We ran r²SCAN on Pd<sub>12</sub>Cu<sub>6</sub>In in R-3 and found that its states at the Fermi level per eV per atom of its element (Pd 4d) is 0.80, its states at the Fermi level per eV per atom of its element (Cu 3d) is 0.18, its states at the Fermi level per eV per atom of its element (In 5s) is 0.049 and its states at the Fermi level per eV per atom of its element (In 5p) is 0.17.

When La4Ag3Sn in I4/mmm is calculated with r²SCAN, the formation energy is -0.42 eV per atom.

We ran r²SCAN on Sc<sub>6</sub>AlAs<sub>2</sub>Se<sub>3</sub> in C2/m and found that its colour CIELAB (L*) is 66, its colour CIELAB (a*) is 2, its colour CIELAB (b*) is 5 and its colour CIELAB (C*) is 6.

We ran r²SCAN on Na<sub>2</sub>SrSn<sub>3</sub>O<sub>8</sub> in R3m and found that its distance to the next valence band is 0.00 eV.